Computed values

Compound, Space group, System, Functional, Remark, Result
F interstitial in an amorphous Ga-Zn mixed oxide (Ga:Zn = 2:1 by moles of metal), -, mean of the values at the individual sites, DD-PBE0 + transition-state theory with r²SCAN prefactors, "a learned potential made the glass; not checked against measurements; a lower hop is often missed; one hop doesn't show how mobile it is; leaves out hops that are too fast for the theory, which lowers the mean", "log₁₀(k/s⁻¹) for the lowest-barrier F hop to another site, q = -1, 100 °C 2.1; log₁₀(k/s⁻¹) for the lowest-barrier F hop to another site, q = -1, 250 °C 5.0; log₁₀(k/s⁻¹) for the lowest-barrier F hop to another site, q = -1, 400 °C 6.7"
anatase TiO2 with 1 Nd for Ti and 1 Ta for Ti in 16 formula units, -, "lowest arrangement found, stress-free, space group P1, the ideal anatase cell's axes a ≤ b, single domain at 0 K and fixed strain", r²SCAN+rVV10 with PBEsol's Born charges and ε∞, "this method missed its lab check; functionals disagree on whether it's polar; seems to include a switch that may be irreversible; the cell is polar, so this may be a frozen ferroelectric's response", "effective k value along b over ±1 MV/cm 78.7; b-axis induced polarization at E = 1 MV/cm (stiffer bias polarity) 4.55 μC/cm²; energy storage density at 1 MV/cm along b, in the stiffer direction 2.26 J/cm³; induced polarization ΔP at E = 1 MV/cm in the more polarizable sense of b 9.22 μC/cm²; charged energy density for a b-axis field of 1 MV/cm with the dielectrically softer polarity 2.56 J/cm³"
hexagonal La2O3, P-3m1, "Fe on La's site, charge +1, spin 3, about Cs symmetry, nucleus: Fe with 4 O at 1.90 to 1.92 Å, part of the defect and with the most spin", DD-PBE0 on HSE06 geometries, "transition-metal guests' couplings missed their lab check; the orbital term is left out, and may be large", A_iso(⁵⁷Fe) -13.6 MHz; axial component T of the ⁵⁷Fe hyperfine tensor (A∥ = a_iso + 2T) -0.01 MHz
the aqueous reaction SiF2(OH)(CH3) + NH2OH → CH4 + SiF2(OH)(ONH2), -, "undissociated molecules at 1 mol/L in pure water, no explicit solvent", DLPNO-CCSD(T)/CBS//B3LYP-D4 plus ωB97M-V/SMD solvation, checked against only a few measurements, free energy of reaction ΔGr (T = 25 °C) -73.2 kJ mol⁻¹
bare (10-10) facet of GaN, -, "band of the Ga-N stretch of N bonded to two C and Ga (mixed with the antisymmetric Ga-N stretch of N bonded to three Ga and Si; one mode per cell) at the reacting site after the step SiMe3(NMe2) → SiMe3* + NMe2*, simulation cell of 1.0 nm²", r²SCAN+rVV10, the product may have lower forms, harmonic wavenumber 549 cm⁻¹; harmonic wavenumber ν̃ of the deuterated analogue (D instead of H) 495 cm⁻¹
"NH2- and NH-covered beta-phase Si3N4(0001) (6.0 and 6.0 per nm², respectively)", -, "N atom (in a molecule with no bond to the surface; bonded to 2 C and Ta; N-C 1.45 to 1.46 Å, N-Ta 1.98 Å) of intact adsorbed Ta(NMe2)5, adsorption density 0.67 nm⁻²", r²SCAN ΔSCF on r²SCAN+rVV10 geometries, not checked against measurements, "core-level N 1s binding-energy shift (relative to N bonded to 2 C and Ta in gaseous Ta(NMe2)5, 1.45, 1.45 and 1.98 Å from its heavy neighbours) -0.96 eV; initial-state part of the N 1s shift (relative to N bonded to 2 C and Ta in gaseous Ta(NMe2)5, 1.45, 1.45 and 1.98 Å from its heavy neighbours) -0.16 eV; final-state (screening) part of the N 1s shift (relative to N bonded to 2 C and Ta in gaseous Ta(NMe2)5, 1.45, 1.45 and 1.98 Å from its heavy neighbours) -0.80 eV"
wurtzite aluminum nitride, -, "Sc on the Al site neighboring Ge on the Al site (Sc_{Al}–Ge_{Al}), minimum-energy configuration at every charge state", HSE, not checked against measurements, "shift of the defect formation energy on -1.5% hydrostatic volume change, q = +1, Fermi level pinned at the valence band maximum 152 meV; shift of the defect formation energy on +1.5% hydrostatic volume change, q = +1, Fermi level pinned at the valence band maximum -146 meV; change in defect formation energy at -2% biaxial strain in the (001) plane for charge state +1, with the Fermi level at the VBM 190 meV; change in defect formation energy at +2% biaxial strain in the (001) plane for charge state +1, with the Fermi level at the VBM -188 meV; E_form(ε = -1%) − E_form(ε = 0), uniaxial σ ∥ [100], q = +1, EF = EV, lowest-energy orientation 23 meV; E_form(ε = +1%) − E_form(ε = 0), uniaxial σ ∥ [100], q = +1, EF = EV, lowest-energy orientation -41 meV"
amorphous In-Ga oxide (In:Ga = 2:1), -, "O atom (bonded to 1 In and 2 Ga; 2.92 Å from the defect) at interstitial H (charge -1; as H on metal; nearest metals In at 1.8 Å, Ga at 2.5 Å, Ga at 2.8 Å, Ga at 2.9 Å and Ga at 3.0 Å)", HSE06 on r²SCAN geometries, such values missed their lab check; a learned potential made the glass; usually not the lowest form at this charge; includes a lasting rearrangement of the glass, NQCC C_Q for ¹⁷O 4.80 MHz
nickel disilicide, No. 225, "vacancy-mediated Ir diffusion, occupying the Ni lattice site, associated with a missing Ni atom", optB86b-vdW on r²SCAN geometries, not checked against measurements; an upper bound; activation energies built on it missed their lab check, "activation energy for migration in three dimensions 4.04 eV; highest transition-state energy among the impurity hops, referenced to the ground-state impurity–vacancy complex 2.65 eV"
a parallel bilayer of CdI2 midway between AbC AbC and AbC BcA stacking, -, "sites lettered from the bottom, anions in capitals", DFT-LDA, not checked against measurements, ΔE relative to AbC AbC stacking 19.65 meV per unit cell; interlayer spacing d (between the facing atomic planes) 3.444 angstrom
"Si(111), with one Cl on each top Si atom", -, "F atom (bonded to Si of the surface; F-surface Si 1.60 Å) of reacted ClF3 (split into Cl (on Si), 2 × F (on Si) and Cl2FSi (with Cl2Si from the slab, with no bond to the surface)), coverage 0.87 per nm²", HSE06 ΔSCF on r²SCAN+rVV10 geometries, other products may be lower, BE(F 1s) relative to E_vac of the surface prior to adsorption (single-line experimental calibration) 690.85 eV
rutile titanium dioxide, -, "Ni on the Ti site (Ni_{Ti}), charge -1, spin 1/2, about C2h symmetry, nucleus: Ti with 6 O at 1.86 to 2.01 Å, 3.53 Å from the atom with the most spin, mean of 4 alike", HSE, not checked against measurements, CQ(⁴⁷Ti) -24.4 MHz; η_EFG 0.44
cubic Sc2O3, Ia-3, "N on O's site next to a vacancy of Sc, in its lowest form at each charge", HSE, the supercell may bias an open shell's anisotropy; not checked against measurements, "biaxial strain coefficient of the defect formation energy ((001) plane, tensile positive), lowest value over all orientations, charge state +1, Fermi energy at the valence-band edge -40 meV/%; largest (most positive) strain derivative of the formation energy among defect orientations, (001) biaxial tension, charge state +1, Fermi level at the valence band maximum 32 meV/%; rate of change of the formation energy with uniaxial-stress tensile strain along [110], q = +1, Fermi energy at the valence band edge, lowest value over orientations -24 meV/%; maximum strain derivative of the defect formation energy over orientations, uniaxial tension along [110], charge state +1, Fermi level at the VBM 48 meV/%"
amorphous WO3, -, "reaction W-O + H2S → W-SH + H-O of one molecule with one W-O bond, at one 1.93 Å bond picked as typical, with the attacked W bonded to 6 O, and the leaving O to 2 W at an angle of 109° to the bond", r²SCAN+rVV10, "not checked against measurements; a learned potential made the glass; its cells are open ones, with large voids; the search is unsure in glasses with a metal", energy of the unreacted molecule adjacent to the bond vs. the isolated molecule and guest-free glass -0.50 eV
In3AlAs4, No. 215, "Ag on the Al site (Ag_{Al}), ordered alloy, at the chemical-potential limit that minimizes the defect formation energy, μ_Ag = 0 eV and μ_Al = -1.22 eV referenced to the elements", r²SCAN+rVV10 with HSE06 band edges, not checked against measurements, defect formation energy at the valence band maximum (q = -1) 2.23 eV; defect formation energy at the valence band maximum (q = -2) 2.81 eV; formation energy with the Fermi level at midgap 1.71 eV
dissociation of Mo(HBr)NBr2* into MoNBr2* and HBr* on Mo/N-terminated β-Mo2N(001), -, -, optB88-vdW//rev-vdW-DF2, this method puts whole depositions too far uphill; a bond is so stretched that an adsorbate may be little more than its pieces, "reaction energy E_rxn, non-interacting separate adsorbates -0.06 eV"
ruthenium monosilicide, No. 221, fully relaxed (001)[100] shear deformation, r²SCAN, -, ΔV/V0 at shear strain γ = 1.4% 0.0 %; ΔV/V0 at shear strain γ = 3.5% 0.1 %; ΔV/V0 at shear strain γ = 7% 0.4 %; ΔV/V0 at shear strain γ = 10.5% 1.0 %
the reaction CH3OH* → CH3O* + H* on Ir(211) precovered with 1.6 (MeCp) per nm², -, 1.82 nm² cell, harmonic transition-state theory on optB88-vdW//rev-vdW-DF2, the same calculation in rev-vdW-DF2 missed its lab check on clean surfaces' barriers; any barrier to entering the layer is left out, "common logarithm of the reaction probability per surface collision from the gas phase at 300 °C, layer blocking not included -0.1"
In2O3 with an amorphous structure, -, "O atom (bonded to 4 In; 2.65 Å from the defect) at interstitial H (charge -1; as H on metal; nearest metals In at 1.9 Å, In at 2.0 Å, In at 2.8 Å, In at 3.0 Å and In at 3.3 Å)", r²SCAN, "not checked against measurements; a learned potential made the glass; usually not the lowest form at this charge; without the cell's charged background, about 0.2 eV higher per unit of positive charge; with the core hole its sign may differ", initial-state O 1s binding energy relative to the average for oxygen in the defect-free film 0.37 eV; initial-state ΔBE(O 1s) vs. the same atom without the defect 0.03 eV
amorphous indium-gallium oxide (1:1 In:Ga), -, "O atom (bonded to 3 In and 1 Ga; 3.72 Å from the defect) at an O vacancy holding one H (charge -1; as H on metal; the missing O was bonded to 2 In and 2 Ga; nearest metals Ga at 2.3 Å, In at 2.3 Å, Ga at 2.5 Å, In at 2.7 Å and Ga at 2.8 Å)", LAK on r²SCAN geometries, "such values missed their lab check; a learned potential made the glass; it may ionize in a larger cell; metals trap two of the electrons, and in HSE06 such forms are almost never as stable as charge +1", NQCC C_Q for ¹⁷O 2.38 MHz
germanium, No. 227, "ordered alloy formed by replacing 1 out of every 16 Ge atoms with P, R3m Ge15P cell, zero net charge, [111] tensile loading, transverse and shear stresses relaxed", RPBE, -, true tensile stress σ at ε = 1% 0.66 GPa; true tensile stress σ at ε = 2.5% 2.02 GPa; true tensile stress σ at ε = 5% 4.14 GPa; true tensile stress σ at ε = 7.5% 6.00 GPa; true tensile stress σ at ε = 10% 7.54 GPa; true tensile stress σ at ε = 12.5% 8.69 GPa
Ru_Si at the (211) twin boundary in C11b MoSi2, -, solute coverage of one atom per 0.85 nm², r²SCAN, not checked against measurements; may not be fully relaxed, "Rice-Wang change in work of separation per solute atom, solute at its most stable site on either fracture surface (negative if embrittling) -0.11 eV; change in the Griffith work of interfacial separation due to the solute (most stable site on either fracture surface) -0.02 J m⁻²; ΔE_seg,surf vs substitutional site in bulk MoSi2, most stable site on either fracture surface, negative if bound -2.94 eV"
cobalt disilicide, No. 225, "cleavage along a (111) plane doped with Si at Co sites, fluorite-type, coverage 2.05 Si atoms per square nanometre (1 in 4 2D primitive cells), no net cell charge, fracture plane between layers 1.53 Å apart, Si terminating both halves", r²SCAN, -, cleavage stress σ at an opening of 0.25 Å (unrelaxed) 26.1 GPa; cleavage stress σ at an opening of 0.45 Å (unrelaxed) 29.8 GPa; cleavage stress σ at an opening of 0.65 Å (unrelaxed) 27.2 GPa; cleavage stress σ at an opening of 0.9 Å (unrelaxed) 20.2 GPa; cleavage stress σ at an opening of 1.4 Å (unrelaxed) 6.95 GPa; cleavage stress σ at an opening of 2.2 Å (unrelaxed) 2.34 GPa
Nb3Al, Pm-3n, "free-standing 0.2 nm thick (100) film, 1 atomic layer, both faces Al/Nb-terminated", PBEsol on rescaled r²SCAN geometries, not checked against measurements, energy per atom relative to the bulk crystal at 0 K (excess atoms referenced to Al metal) 2.717 eV/atom; surface energy per nominal area at 0 K (excess atoms referenced to Al metal) 2.45 J m⁻²